crystal; case; method; remark; result
the reaction AlH2(N(CH3)3)* → AlH2* + N(CH3)3* on Ni(111); -; r²SCAN+rVV10//rev-vdW-DF2; "the same calculation in rev-vdW-DF2 missed its lab check; only an estimate, as no saddle converged; a reactant or product has no intact minimum; further bonds break past the saddle"; activation barrier relative to the adsorbed reactant 1.08 eV
the reaction Me-amd* → CH3NC(CH2)NCH3* + H* on Si-terminated MnP-type RhSi(011) (axes b < a < c); Me-amd: N,N'-dimethylacetamidinate; r²SCAN+rVV10//rev-vdW-DF2; the same calculation in rev-vdW-DF2 missed its lab check; activation barrier relative to the adsorbed reactant 1.25 eV
decomposition of surface-bound MoO2I to surface-bound MoOI and oxygen adatom on Mo(321); -; optB88-vdW//rev-vdW-DF2; the same calculation in rev-vdW-DF2 missed its lab check; activation barrier relative to the adsorbed reactant 0.16 eV
the reaction cyclo[CH2CH2CHCHCH2CHCHCH]* → cyclo[CCH2CH2CHCHCH2CHCH]* + H* on Rh(211); -; RPBE//rev-vdW-DF2; -; activation barrier relative to the adsorbed reactant 0.47 eV
elementary step SiH3SiH2* → SiH3* + SiH2* over silicon-terminated ZrSi2(021) indexed with c < a < b; -; r²SCAN+rVV10//rev-vdW-DF2; the same calculation in rev-vdW-DF2 missed its lab check; activation barrier relative to the adsorbed reactant 0.50 eV
the reaction cyclo[CH(SiCl2)CHCHCHCH]* → (Cp)* + SiCl2* on Ru/Si-terminated CsCl-type RuSi(110); -; RPBE//rev-vdW-DF2; -; activation barrier relative to the adsorbed reactant 0.86 eV
elementary step *Cp → *cyclo[CCHCHCHCH] + *H on the Hf/N termination of HfN(100); -; optB88-vdW//rev-vdW-DF2; "the same calculation in rev-vdW-DF2 missed its lab check; the program warned about an electronic state"; activation barrier relative to the adsorbed reactant 1.56 eV
surface dissociation step CH2CHNH2* + * → CH2CHNH* + H* on Al/Ni-terminated NiAl(110); -; RPBE//rev-vdW-DF2; -; "activation barrier relative to the adsorbed reactant 0.97 eV; TS energy vs. gas-phase reactant 1.01 eV"
Cl dissociation step SiCl2N(C(CH3)(NCH(CH3)2))(CH(CH3)2)(ad) → SiClN(C(CH3)(NCH(CH3)2))(CH(CH3)2)(ad) + Cl(ad) on the Co/Si-terminated CoSi2(110) slab; -; r²SCAN+rVV10//rev-vdW-DF2; "the same calculation in rev-vdW-DF2 missed its lab check; the saddle has no imaginary mode on a rigid slab"; activation barrier relative to the adsorbed reactant 0.37 eV
surface dissociation step Al(CH2CHCH2)I2* + * → Al(CH2CHCH2)I* + I* on Al/Rh-terminated RhAl(110); -; rev-vdW-DF2; this method missed its lab check; "activation barrier relative to the adsorbed reactant 0.01 eV; TS energy vs. gas-phase reactant -3.50 eV"
the reaction Hacac* → acac* + H* on Si-terminated PtSi(011) (axes b < a < c); Hacac: acetylacetone (enol), acac: acetylacetonate; rev-vdW-DF2; this method missed its lab check; "activation barrier relative to the adsorbed reactant 1.04 eV; TS energy vs. gas-phase reactant -0.93 eV"
the reaction SiCl3N(C(CH3)(NCH3))(CH3)* → Me-amd* + SiCl3* on Ni-terminated δ-Ni2Si(100) (axes b < a < c); Me-amd: N,N'-dimethylacetamidinate; optB88-vdW//rev-vdW-DF2; "the same calculation in rev-vdW-DF2 missed its lab check; a lower, chelated state may have been missed; DFT didn't follow the whole path; further bonds break past the saddle"; activation barrier relative to the adsorbed reactant 0.44 eV
surface reaction H2* → 2 H* over the Si-terminated (10-12) plane of TaSi2; -; rev-vdW-DF2; "this method missed its lab check; DFT didn't follow the whole path"; "activation barrier relative to the adsorbed reactant 0.57 eV; TS energy vs. gas-phase reactant 0.51 eV"
reaction Ru(CH2CHCHCH)(PhEt)* → Ru(PhEt)* + CH2CHCHCH* on Ru(10-11); PhEt: ethylbenzene; rev-vdW-DF2; "this method missed its lab check; the saddle has no imaginary mode on a rigid slab; the barrier may be too low, as DFT didn't follow the whole path"; activation barrier relative to the adsorbed reactant 0.29 eV
the reaction AlH2F* → AlH2* + F* on Al/Co-terminated CoAl(110); -; r²SCAN+rVV10//rev-vdW-DF2; "the same calculation in rev-vdW-DF2 missed its lab check; the slab's lower magnetic state isn't used"; "activation barrier relative to the adsorbed reactant 1.46 eV; TS energy vs. gas-phase reactant -2.55 eV"
reaction Cu(hfac)2* → Cu(CF3C(O)CC(CF3)O)(hfac)* + H* on Cu(111); hfac: hexafluoroacetylacetonate; RPBE//rev-vdW-DF2; "the barrier may be too low, as DFT didn't follow the whole path; the reactant is unbound in this method, so this means little"; activation barrier relative to the adsorbed reactant 1.64 eV
surface dissociation step SiHI2* + * → SiHI* + I* on Ni/Si-terminated NiSi(111); -; optB88-vdW//rev-vdW-DF2; the same calculation in rev-vdW-DF2 missed its lab check; activation barrier relative to the adsorbed reactant 0.10 eV
the reaction TiNBr2* → TiNBr* + Br* on N/Ti-terminated TiN(100); -; optB88-vdW//rev-vdW-DF2; "the same calculation in rev-vdW-DF2 missed its lab check; the saddle has no imaginary mode on a rigid slab"; activation barrier relative to the adsorbed reactant 1.31 eV
SiCl4* → SiCl3* + Cl* on the Si-terminated Mo3Si(110) surface; -; rev-vdW-DF2; "this method missed its lab check; DFT didn't follow the whole path"; "activation barrier relative to the adsorbed reactant 0.26 eV; TS energy vs. gas-phase reactant -0.17 eV"
reaction cyclo[CH(SiI)CHCHCHCH]* → cyclo[CH(Si)CHCHCHCH]* + I* on Si-terminated TiSi(210) (axes b < c < a); -; r²SCAN+rVV10//rev-vdW-DF2; the same calculation in rev-vdW-DF2 missed its lab check; activation barrier relative to the adsorbed reactant 0.86 eV
SiH3N(CH3)2(ads) → N(CH3)2(ads) + SiH3(ads) on Si-terminated t-MoSi2(112); -; optB88-vdW//rev-vdW-DF2; the same calculation in rev-vdW-DF2 missed its lab check; "activation barrier relative to the adsorbed reactant 0.47 eV; TS energy vs. gas-phase reactant -0.83 eV"
reaction Ti(CH3NCH2)(N(CH3)2)3* → Ti(N(CH3)2)3* + CH3NCH2* on Si-terminated C54-TiSi2(111); -; optB88-vdW//rev-vdW-DF2; "the same calculation in rev-vdW-DF2 missed its lab check; the surface itself rearranges"; activation barrier relative to the adsorbed reactant 1.01 eV
Ti(CH3CH(CH3)O)3* dissociation to Ti(CH3CH(CH3)O)2* + CH3CH(CH3)O* on the Al termination of Al3Ti(110); -; RPBE//rev-vdW-DF2; -; activation barrier relative to the adsorbed reactant 1.03 eV
the reaction Mo(NH)F* → MoNF* + H* on Mo/N-terminated β-Mo2N(001); -; optB88-vdW//rev-vdW-DF2; the same calculation in rev-vdW-DF2 missed its lab check; activation barrier relative to the adsorbed reactant 1.22 eV
SiFI3* → SiFI2* + I* on the Si-terminated tetragonal WSi2(112) surface; -; rev-vdW-DF2; "this method missed its lab check; the saddle is mainly another motion than the bond's breaking"; "activation barrier relative to the adsorbed reactant 0.25 eV; TS energy vs. gas-phase reactant -0.51 eV"
the reaction AlH3Br* → AlH2Br* + H* on Al-terminated γ-TiAl(110); -; optB88-vdW//rev-vdW-DF2; "the same calculation in rev-vdW-DF2 missed its lab check; a bond is so stretched that an adsorbate may be little more than its pieces"; activation barrier relative to the adsorbed reactant 0.18 eV
decomposition of surface-bound CH2CHCCH to surface-bound CHCHCCH and hydrogen adatom on Ir(211); -; RPBE//rev-vdW-DF2; -; "activation barrier relative to the adsorbed reactant 0.67 eV; TS energy vs. gas-phase reactant -2.18 eV"
CH3CNC(CH2)CH2* → CH2C(CH2)NCCH2* + H* on the Al-terminated θ-CuAl2(001) surface; -; r²SCAN+rVV10//rev-vdW-DF2; "the same calculation in rev-vdW-DF2 missed its lab check; the surface itself rearranges"; activation barrier relative to the adsorbed reactant 0.96 eV